Simulation summary

| crystal | symmetry | theory | lattice constant a [Å] | density [g/cm³] | mean distance to the nearest neighbour [Å] | shortest distance between two atoms [Å] | measured |
|---|---|---|---|---|---|---|---|
| cubic SnCa2 | Fm-3m | r2SCAN | 7.544 | 3.076 | 3.267 | 3.267 | SnCa2 (Pnma): density = 3.47 g/cm³ (single crystal, 273 K) |